GAM predicts that Cu2V3(001) [#139] (t_film = 13.7 Å) has a density of states within about 0.2 eV of the Fermi level of 0.975 states/eV per atom.
rMS-RPBEl gives Cr8V [#139] a density of states within about 0.2 eV of the Fermi level of 0.549 states/eV per atom.
DFT (r2SCAN) predicts that cobalt digermanide(101) [#140] (t_film = 7.5 Å) has a density of states within about 0.2 eV of the Fermi level of 0.543 states/eV per atom.
HISS predicts that the (100) surface of ScFe4As2 [P42/mnm] (10.4 Å film) has a density of states within about 0.2 eV of the Fermi level of 0.224 states/eV per atom, a spin polarisation near the Fermi level of -15.53 % and a largest spin moment on one atom of 3.048 μB.
MS-B86bl gives Ir5MoV4 [#123] a density of states within about 0.2 eV of the Fermi level of 0.948 states/eV per atom.
DFT (PBEsol) gives AgTi3S6(11-20) [#148] (t_film = 8.8 Å) a density of states within about 0.2 eV of the Fermi level of 0.364 states/eV per atom.
HSE03 predicts that a (010)-oriented film of Rh2Ti (thickness ≈ 12 Å, Mn substituted for the outermost Ti) has a density of states within about 0.2 eV of the Fermi level of 0.747 states/eV per atom, a spin polarisation near the Fermi level of -5.70 % and a largest spin moment on one atom of 4.410 μB.
TM gives NiRhYB2C [#119] a density of states within about 0.2 eV of the Fermi level of 0.206 states/eV per atom.
HISS predicts that CoTa(010) [#63] (t_film = 4.1 Å) has a density of states within about 0.2 eV of the Fermi level of 0.636 states/eV per atom.
hybrid DFT (HSE06) predicts that Al2MoNb3C2(11-20) [#156] (t_film = 6.1 Å) has a density of states within about 0.2 eV of the Fermi level of 0.403 states/eV per atom.
DFT (PBEsol) gives Pt2Co(110) [#139] (t_film = 3.8 Å) a density of states within about 0.2 eV of the Fermi level of 1.447 states/eV per atom, a spin polarisation near the Fermi level of -42.93 % and a largest spin moment on one atom of 2.098 μB.
HSE03 predicts that the (10-10) surface of ScCo2 [P63/mmc] (12.4 Å film) has a density of states within about 0.2 eV of the Fermi level of 0.356 states/eV per atom, a spin polarisation near the Fermi level of 20.22 % and a largest spin moment on one atom of 2.118 μB.
hybrid DFT (HSE06) predicts that LaSrSi3(100) [#63] (t_film = 9.0 Å) (remark: doubtful) has a density of states within about 0.2 eV of the Fermi level of 0.605 states/eV per atom.
DFT (r2SCAN) gives Ni3Sr2(10-10) [#164] (t_film = 3.5 Å) a density of states within about 0.2 eV of the Fermi level of 0.790 states/eV per atom, a spin polarisation near the Fermi level of -54.17 % and a largest spin moment on one atom of 0.678 μB.
hybrid DFT (HSE06) gives In5TiZr4(110) [#123] (t_film = 8.7 Å) a density of states within about 0.2 eV of the Fermi level of 0.768 states/eV per atom.
DFT (r2SCAN) predicts that Nb2Al3 [C2/m] has a density of states within about 0.2 eV of the Fermi level of 0.420 states/eV per atom.